Compound  Space group  System  Method  Remark  Result
the Σ3 (441)/(225)[1-10] asymmetric tilt grain boundary in diamond-cubic Si  -  -  r2SCAN  not checked against measurements  grain boundary formation energy 0.460 J/m^2; V_exc/A 0.05 angstrom
Cu2GaSr  R-3m  orientation-averaged, single crystal, diffuse surface scattering (p = 0)  r2SCAN + spin-orbit coupling + a Boltzmann size-effect model  not checked against measurements; its bulk resistivity comes from a calculation that missed its lab check  electrical resistivity at T = 295 K for a square cross-section interconnect line with 5 nm width 90.6 uOhm cm; electrical resistivity at T = 295 K for a square cross-section interconnect line with 10 nm width 62.1 uOhm cm; electrical resistivity at T = 295 K for a square cross-section interconnect line with 20 nm width 47.4 uOhm cm; electrical resistivity at T = 295 K for a square cross-section interconnect line with 50 nm width 38.9 uOhm cm
c-In2O3  -  (V_In–Ti_In) defect complex, charge -1, spin 1/2, on the In site with 6 O at a mean 2.18 Å and the In site with 6 O at a mean 2.19 Å, about C1 symmetry, nucleus: In with 6 O at 2.16 to 2.20 Å, 2.2 Å from the atom with the most spin  HSE06  this charge is never the stable one  ¹¹⁵In nuclear quadrupole coupling constant 170 MHz; asymmetry parameter η 0.14; local spin population from Voronoi analysis -0.006 electrons; net s-electron spin within the atom's projector augmented-wave sphere -0.006 electrons; p-projected spin magnetization within the atom's PAW sphere -0.006 electrons; integrated d spin density inside the atomic PAW sphere 0.003 electrons
gaseous SiMe3(dmae)  -  name: (2-dimethylaminoethoxy)trimethylsilane  ωB97M-V//ωB97X-D3(BJ)  not checked against measurements  IP_vert 8.39 eV; adiabatic ionization energy 7.37 eV
an isolated pair of neutral Ca and Mo atoms  -  lowest electronic state found, relative to the separate atoms  scalar-relativistic Hartree-Fock  not checked against measurements  two-body interaction energy at 0.6 Å separation 864.0 eV; two-body interaction energy at 0.7 Å separation 525.3 eV; two-body interaction energy at 0.8 Å separation 319.9 eV; two-body interaction energy at 0.9 Å separation 197.5 eV; two-body interaction energy at 1 Å separation 128.1 eV; two-body interaction energy at 1.1 Å separation 85.27 eV
bare (100)-oriented TiN surface  -  ordered monolayer of the thiol C11H24S (R-SH → RS* + ½ H2, R = undecyl), coverage 3.74 molecules nm⁻², 1 per surface cell  rev-vdW-DF2  -  number of gauche defects in the tails 0 per cell; average number of bonds to the surface 2 per molecule; average S–Ti bond length (molecule–surface) 2.63 angstrom
gaseous IrS3⁻  -  triplet, anion of: iridium trisulfide  B2GP-PLYP-D3(BJ)//ωB97X-D3(BJ)  the singlet is spin-contaminated, so the true gap is probably about twice this  singlet–triplet electronic energy gap (E_S − E_T) 0.29 eV
a-In–Ga–Zn–O with cation ratio In:Ga:Zn = 1:1:2  -  O atom (bonded to 4 Zn; 2.43 Å from the defect) at an O vacancy (charge +2; the missing O was bonded to 1 In, 1 Ga and 2 Zn; nearest metals Zn at 1.8 Å, In at 2.3 Å, Zn at 2.5 Å, Zn at 3.0 Å and Ga at 3.1 Å)  LAK on r2SCAN geometries  such values missed their lab check; a learned potential made the glass; includes a lasting rearrangement of the glass  C_Q (e²qQ/h) of ¹⁷O 2.67 MHz
gaseous SiHI2  -  name: diiodosilyl radical  CCSD(T)//ωB97X-D3(BJ)  -  adiabatic ionization energy 7.34 eV
gas-phase reaction Fe(CO)4(N2) → Fe(CO)3(N2) + CO  -  -  ωB97M-V//PBE0-D3(BJ)  this method missed its lab check; unsure, as CCSD(T) disagrees; a ground state's spin is unsure  bond dissociation enthalpy at 298 K 106.2 kJ/mol; ΔG_rxn at 298 K and 1 bar 49 kJ/mol; ΔG_rxn at 500 K and 1 bar 11 kJ/mol; ΔG_rxn at 700 K and 1 bar -28 kJ/mol
β-Si3N4(0001) with 6.0 NH2 and 6.0 NH per nm²  -  gain peak (mostly the N-H stretch of hydrogen-bonded NH bonded to two Si) in the infrared difference spectrum (after less before, reacting groups only, field normal to the surface, 20 cm-1 line width) of the step N-HfCl3* + NH3 → N-HfCl2(NH2)* + HCl (earlier: HfCl4 binds at N-H and loses Cl as HCl), 1.5 nm² cell  r2SCAN+rVV10  not checked against measurements; the product may have lower forms  IR intensity gain per cell, expressed as a single line of equal peak height 40 km/mol
adatom of sulfur on the (111)-oriented iridium surface  -  1.7 sulfur atoms per square nanometre, energetically most favourable site  rev-vdW-DF2  -  vertical offset of S above the highest atoms of the clean substrate 1.71 angstrom; nearest-neighbor S–Ir distance 2.31 angstrom; net charge on sulfur (Bader partitioning) -0.16 e
the reaction CH3NH2* → CH3NH* + H* on Al/Ni-terminated NiAl(110)  -  -  rev-vdW-DF2  this method missed its lab check  reaction barrier measured from the adsorbed reactant 1.11 eV; TS energy vs. gas-phase reactant 0.03 eV
pristine Mo(110)  -  Xe atom (bonded to Mo of the surface) of reacted XeF2 (split into Xe (on Mo) and 2 × F (on Mo)), surface concentration Γ = 0.89 nm⁻²  r2SCAN+rVV10  other products may be lower  adsorbate–surface Xe–Mo bond length 3.21 angstrom; z coordinate relative to the highest non-hydrogen atom of the slab without adsorbate 3.2 angstrom
shorted capacitor of monoclinic (P21/c) HfO2 (001) between Ti-ended TiN(111) electrodes  -  8 cation planes thick, clamped to the polar phase's lattice, twofold axis a along the polar phase's long axis, rock-salt TiN strained to fit the film, abrupt single-domain model  spin-polarized r2SCAN+rVV10 on geometries relaxed without spin  not checked against measurements  ΔE vs. the same capacitor with a polar film 5 meV per formula unit
InGaZnO4 (amorphous, low density, 4.75 g/cm³)  -  O atom (bonded to 1 Ga and 3 Zn; 2.97 Å from the defect) at an O vacancy (charge +2; the missing O was bonded to 1 In, 1 Ga and 1 Zn; nearest metals In at 2.3 Å, Zn at 2.4 Å, Ga at 2.7 Å, Zn at 2.9 Å and Zn at 3.5 Å)  LAK on r2SCAN geometries  such values missed their lab check; a learned potential made the glass; includes a lasting rearrangement of the glass  C_Q (e²qQ/h) of ¹⁷O -1.63 MHz
gas-phase dissociative ionization e⁻ + MoCp(CO)2 → Mo(CO)2⁺ + Cp + 2 e⁻  -  -  r2SCAN-D4//ωB97X-D3(BJ)  not checked against measurements  E_th (thermochemical, 0 K) 11.53 eV
process HfCl4(g) + e⁻ → HfCl3(g) + Cl⁺(g) + 2e⁻  -  -  PBE0-D3(BJ)//ωB97X-D3(BJ)  not checked against measurements  E_th (thermochemical, 0 K) 18.15 eV
a-In–Ga–Zn–O with cation ratio In:Ga:Zn = 1:2:1  -  O atom (neighbours Ga at 1.79 Å (which has 4 O), In at 2.08 Å (5 O), In at 2.31 Å (6 O); 2.77 Å from the defect) at an O vacancy holding one H (charge -1; as H on metal; the missing O was bonded to 1 In and 2 Ga; nearest metals Ga at 1.9 Å, In at 2.5 Å, Ga at 2.7 Å, In at 3.0 Å and In at 3.6 Å)  r2SCAN ΔSCF  not checked against measurements; a learned potential made the glass; metals trap two of the electrons, and in HSE06 such forms are almost never as stable as charge +1; includes a lasting rearrangement of the glass; without the cell's charged background, about 0.2 eV higher per unit of positive charge  oxygen 1s core-level binding energy minus its mean value in the film without defects -0.17 eV
a-WO3 surface (4.1 OH nm⁻²) representing the native oxide of tungsten  -  reaction MoO2Cl2 → MoO2Cl* + Cl*, lateral cell area 1.46 nm², under 10 Pa of gas  transition-state theory on r2SCAN+rVV10  this method missed its lab check on sticking probabilities; one patch of a glass that a learned potential made; the product can fall back, so it assumes a further step that takes 1 s; the saddle may be that of another motion; with estimated vibrations  log₁₀ of the net reaction rate per surface site (s⁻¹) at 150 °C, side reactions ignored -6.9; log₁₀ of the net reaction rate per surface site (s⁻¹) at 250 °C, side reactions ignored -8.2; log₁₀ of the net reaction rate per surface site (s⁻¹) at 350 °C, side reactions ignored -9.1; log₁₀ of the net reaction rate per surface site (s⁻¹) at 450 °C, side reactions ignored -9.8
one Au adatom on pristine θ-TaN(0001) with Ta termination  -  -  RPBE  the same calculation in r2SCAN+rVV10 missed its lab check on barriers  lowest hopping diffusion barrier 0.241 eV
a-Al2O3 on a-SiO2  -  O atom (bonded to 1 Si at 1.60 Å and 1 Al at 1.77 Å with an angle of 131°; 0.5 Å into the amorphous Al2O3 from the interface) in a stack  HSE06  one small model of the interface  ground-state IAO charge of O -0.93 e
gaseous Zr(vinyl)4⁺  -  doublet, rearranged, cation of: tetravinylzirconium  ωB97X-D3(BJ)  -  minimum Zr-C distance 2.141 angstrom
RuAl(110) (clean surface)  -  C atom (bonded to 3 H and N) of intact adsorbed MeNH2, surface concentration Γ = 1.00 nm⁻²  r2SCAN+rVV10  -  r(C-H) 1.09 angstrom; r(C-N) 1.48 angstrom; z coordinate relative to the highest non-hydrogen atom of the slab without adsorbate 3.2 angstrom